DFT results

## rutile O<sub>2</sub>Sn [P4<sub>2</sub>/mnm, No. 136], point defect Cd<sub>Sn</sub>, charge 0, spin 1, about D2h symmetry, nucleus: Cd with 6 O at 2.12 to 2.15 Å, part of the defect, 2.15 Å from the atom with the most spin
HSE results
remark: the isotropic part lacks core polarization
A<sub>iso</sub>(¹¹¹Cd): 471 MHz
b(¹¹¹Cd) [A∥ = a + 2b]: 7.26 MHz

## bare MgO(100), F atom (bonded to C, and to Mg of the surface) of intact adsorbed hexafluoroacetylacetone (enol), coverage 0.71 per nm²
PBEsol ΔSCF on r²SCAN+rVV10 geometries results
remark: not checked against measurements; at best metastable, as a reacted form is lower; a bond of the surface opens
F 1s binding energy minus that of F bonded to C in gaseous hexafluoroacetylacetone at 1.32 Å from its non-hydrogen neighbor: -1.58 eV

## α-cristobalite SiO2(101) with 4.9 single silanols per nm², band of the skeletal bend at C bonded to O and Ru (mixed with the skeletal bend at Ru bonded to seven C and O; antisymmetric Ru-C stretch of C bonded to O and Ru; the 2nd highest in wavenumber of 3 such; one mode per cell) at the reacting site after the step O-H* + RuCpEt(CO)2 → O-Ru(C5H5)(CO)2* + C2H6, 1.6 nm² cell
rev-vdW-DF2 results
remark: such values missed their lab check in r2SCAN+rVV10; the product may have lower forms
ν̃_harm: 515 1/cm

## C on Ga's site with added H near the interface of SiO2 on the polar faces of GaN, 3.7 Å into the GaN from interface 1, the Ga face, (0001), of GaN against SiO2
HSE results
remark: one site in one model; shallow levels aren't counted; the passivant doesn't stay bonded at the defect
equilibrium charge state with E<sub>F</sub> = E<sub>VBM</sub> of GaN: 2 e
lowest-energy charge state with the Fermi level at the GaN CBM: 0.00 e

## HfO2 [Pca21], N on O's site next to interstitial H, charge -1, spin 1/2, on the O site with 3 Hf at a mean 2.10 Å, about C1 symmetry, nucleus: O with 1 H at 2.00 Å and 4 Hf at 2.12 to 2.24 Å, 2.21 Å from the atom with the most spin
DD-PBE0 on HSE06 geometries results
remark: this charge is never the stable one; the electron may be partly the host's own
isotropic ¹⁷O hyperfine constant A<sub>iso</sub>: -11.9 MHz
¹⁷O dipolar hyperfine coupling T (A∥ = a<sub>iso</sub> + 2T): -5.78 MHz
∫(ρ↑ − ρ↓) dV over the atom's Voronoi cell: 0.085 electrons

## amorphous In<sub>3</sub>GaZn<sub>2</sub>O<sub>8</sub> capped with amorphous HfO<sub>2</sub>, Zn atom (bonded to 4 O at 1.86 to 2.02 Å; 2.0 Å from the defect's centre; 1.9 Å into the amorphous In3GaZn2O8 from the interface) at N on O's site with added H (charge +5; spin moment 1 μB; 1.8 Å into the amorphous In3GaZn2O8 from the interface) in a stack
HSE06 ΔSCF results
remark: atoms' shifts narrowly missed their lab check; one small model of the interface; the mean of any spin-split line; includes a wider rearrangement of the stack; atoms move off their sites
Zn 2p core-electron binding energy shift (ΔCEBE), zeroed at the interior average of the amorphous In<sub>3</sub>GaZn<sub>2</sub>O<sub>8</sub> film without the defect: 1.00 eV

## amorphous TiSi<sub>2</sub>O<sub>6</sub> network, one Cl2 molecule, at one cell's lowest site, centred 2.89 Å from the nearest atom of the undisturbed glass, closest contact Cl to O 2.83 Å
r²SCAN+rVV10 results
remark: not checked against measurements; a learned potential made the glass; for the intact gas, which may also react with the glass
insertion energy (from the gas phase, negative when bound): -0.63 eV
solution-energy zero-point correction ΔE<sub>ZPE</sub>: 0.03 eV

## reaction Ru(acac)2(CO)2* → Ru(acac)2(CO)* + CO* on Ru(10-15) precovered with 4.1 CH3 per nm², 1.69 nm² cell, acac: acetylacetonate
harmonic transition-state theory on r²SCAN+rVV10//rev-vdW-DF2 results
remark: the same calculation in rev-vdW-DF2 missed its lab check on clean surfaces' barriers; may be too fast, as any rise to the separated fragments isn't counted
lg(k<sub>fwd</sub>/s⁻¹) at 200 °C: 10.1
lg(k<sub>fwd</sub>/s⁻¹) at 300 °C: 10.6
lg(k<sub>fwd</sub>/s⁻¹) at 400 °C: 11.0

## the gas-phase dissociative electron attachment e⁻ + P(NEtMe)2(OH) → P(NEtMe)(OH) + NEtMe⁻
r²SCAN-D4//ωB97X-D3(BJ) results
remark: not checked against measurements
thermochemical onset at 0 K: 2.21 eV

## p(2×2) buckled-dimer reconstruction of clean Si(100), band of the Si-N stretch of N bonded to two C and Si (mixed with the symmetric N-C stretch of CH3 bonded to N; one mode per cell) at the reacting site after the step HfCp(NMe2)3 → Hf(C5H5)(NMe2)2* + NMe2*, 1.2 nm² cell
r²SCAN+rVV10 results
remark: not checked against measurements; the product may have lower forms
I<sub>IR</sub> per cell (E ⊥ surface): 4.8 km/mol

## reaction Ti(N(CH3)2)2Cl2* → Ti(CH3NCH2)(N(CH3)2)Cl2* + H* on Al-terminated γ-TiAl(110) precovered with 3.7 CH3CH(CH2)CH3 per nm², 1.37 nm² cell
r²SCAN+rVV10//rev-vdW-DF2 results
remark: the same calculation in rev-vdW-DF2 missed its lab check on clean surfaces' barriers; the barrier may be too high, as the path starts above the reactants' lowest state; the surface itself rearranges; the energy of spin polarization is rev-vdW-DF2's; the layer rearranges into a higher form than its reference, and a lower one may exist; may include a further rebuilding of the surface; the slab's lower magnetic state isn't used; it binds differently on the clean surface
transition-state destabilisation relative to the clean surface, both energies referenced to the gas (positive = less stable): 2.67 eV

## amorphous In-Ga oxide (In:Ga = 1:2), In atom (with a share of the trapped electrons; neighbours O at 2.13, 2.27, 2.31, 2.46 and 2.53 Å; nearest metal Ga at 2.64 Å; 1.68 Å from the defect) at an O vacancy (charge 0; the missing O was bonded to 2 In and 1 Ga; nearest metals Ga at 1.6 Å, In at 1.7 Å, In at 2.7 Å, In at 2.9 Å and Ga at 3.4 Å)
r²SCAN results
remark: a learned potential made the glass
defect-induced increase in the s-electron population of the atom's sphere: 0.12

## Si-N cleavage reaction in the SiN_x wet etch by aqueous HF (model cluster Si(NHSiH<sub>3</sub>)F<sub>2</sub>-NHSiH<sub>3</sub>), 3 further explicit waters, etchant at 1 mol/L, associative path
LC-ωPBE-D3(BJ)/SMD//B3LYP-D4 results
remark: this method missed its lab check
free-energy change at 25 °C on going from the isolated reactants to the third transition state (formation of the Si-O bond): 15.8 kJ mol⁻¹
Gibbs energy ΔG at 25 °C of the third intermediate (an adduct) referenced to infinitely separated reactants: -4.2 kJ mol⁻¹

## HfSiO<sub>4</sub>/Si(001) interface with a nearby oxygen vacancy, 0.4 Å into the amorphous HfSiO4 from interface 1, the upper (001) face of Si against HfSiO4
r²SCAN results
remark: one site in one model; shallow levels aren't counted
defect charge stable across the Si bandgap: 0.00 e

## isolated Mn adatom on Re(0001)
transition-state theory on r²SCAN+rVV10 results
remark: this method missed its lab check on barriers
hopping rate per path in the easiest direction at 25 °C: 2.4e+10 s⁻¹
hopping rate per path in the easiest direction at 100 °C: 5.7e+10 s⁻¹

## OH-terminated α-Al<sub>2</sub>O<sub>3</sub>(0001) with 15.3 bridging OH nm⁻², band of the Mo-F stretch of F bonded to Mo (mixed with the Al-O stretch of OH bonded to two Al; the lower in wavenumber of 2 such; one mode per cell) at the reacting site before the step O-H* + O-MoF5* → (O)2MoF4* + HF (earlier: MoF6 binds at O-H and loses F as HF), 1.4 nm² cell
r²SCAN+rVV10 results
remark: less sure, as it couples to atoms that were held
assigned motion's contribution to the vibrational band: 51 %

## vanadium on Mo's site beside O on Te's site in free-standing monolayer 2H-MoTe2
HSE results
remark: a hybrid suits the metal reservoir poorly; not checked against measurements
formation energy when neutral (from bcc V, O2 gas, bcc Mo and solid Te): -1.69 eV

## β-Si3N4 [P63/m], Ge on Si's site next to P on Si's site, in its lowest form at each charge
HSE results
remark: not checked against measurements
lowest eigenvalue of the elastic dipole tensor in charge state -1, with the Fermi level at the VBM (positive for lattice expansion): 1.1 eV
middle of the three eigenvalues of the elastic dipole P, charge state q = -1, Fermi level pinned at the VBM, P > 0 for expansion: 10.0 eV
most positive principal value of the elastic dipole tensor for charge state -1, Fermi level pinned at the VBM (positive for an expansive defect): 16.6 eV

## non-crystalline In–Ga–Zn oxide with [In]:[Ga]:[Zn] = 4:1:1, In atom (bonded to 4 O and 1 H; to 6 O without the defect; 2.22 Å from the defect) at an O vacancy holding two H (charge 0; as two H on metals; the missing O was bonded to 4 In; nearest metals In at 2.1 Å, In at 2.2 Å, In at 2.3 Å, In at 2.4 Å and Ga at 3.2 Å)
r²SCAN results
remark: such values missed their lab check, which had only other elements; a learned potential made the glass
¹¹⁵In C_Q: -238 MHz
EFG asymmetry parameter η: 0.25

## InGaZnO<sub>4</sub> (indium gallium zinc oxide) [P2/m, No. 10], (V<sub>Zn</sub>–N<sub>O</sub>) defect complex, with its cations ordered, on the O site with 3 In + 1 Zn neighbours at a mean 2.12 Å, and after taking an electron on the O site with 2 Ga + 2 Zn neighbours at a mean 1.99 Å, net spin 0 μB at charge +3 and 1 μB at charge +2
r²SCAN + one-dimensional multiphonon theory with HSE06 coupling results
remark: it has rearranged away from the named sites; the same atoms are lower as another defect; from an extrapolated curve; other routes probably dominate; such values missed their lab check badly, and real capture can be far faster
σ<sub>n</sub>(T = 300 K) for direct multiphonon capture of an electron at a defect of charge +3: 7.5e-15 cm²

## hexagonal La2O3 [P-3m1], Ge on La's site next to N on O's site, charge +2, on the O site with 4 La at 2.37 to 2.45 Å, atom: N with 1 O at 1.52 Å, 1 Ge at 1.86 Å and 2 La at 2.59 to 2.60 Å, part of the defect
r²SCAN ΔSCF results
remark: such values missed their lab check
N 1s BE shift referenced to the nitrogen-on-oxygen defect with charge -1: 3.85 eV
N 1s initial-state CLS vs. N_O (q = -1): 3.32 eV
core-hole screening contribution to the N 1s binding-energy shift with respect to substitutional N_O with charge -1: 0.53 eV

## amorphous In-Zn oxide (In:Zn = 1:2), O atom (bonded to 1 In and 3 Zn; 3.13 Å from the defect) at an O vacancy with one H 4.2 Å away (charge -1; as H on metal; the missing O was bonded to 2 In and 2 Zn; the metals nearest to the vacant site are In at 1.6 Å, Zn at 2.0 Å, Zn at 2.5 Å, In at 3.1 Å and Zn at 3.3 Å)
r²SCAN results
remark: not checked against measurements; a learned potential made the glass; it may ionize in a larger cell; metals trap two of the electrons, and in HSE06 such forms are almost never as stable as charge +1; without the cell's charged background, about 0.2 eV higher per unit of positive charge; with the core hole its sign may differ
O 1s BE shift (initial state only) vs. mean O BE of the defect-free film: 0.61 eV
initial-state O 1s core-level binding energy shift relative to the same atom in the defect-free structure: 0.30 eV

## GaN(10-10) with one OH on each top Ga and one H on each top N, after adsorption of 4.1 HCl per nm², 0.99 nm² cell
r²SCAN+rVV10 results
remark: a rebuilt layer, which a real surface needn't reach; from a provisional projection
mean ICOHP per Cl–Ga bond, added Cl with 1 Ga neighbours: -6.39 eV
mean chlorine–gallium bond order (ICOBI) for added chlorine bound to 1 Ga: 0.81

## GaAs (gallium arsenide), point defect Fe<sub>i</sub>, charge +1, spin 3/2, about C3v symmetry, nucleus: Ga with 4 As at 2.45 to 2.47 Å, 4.74 Å from the atom with the most spin, mean of 3 alike
r²SCAN on HSE06 geometries results
∫(ρ↑ − ρ↓) dV over the atom's Voronoi cell: 0.004 electrons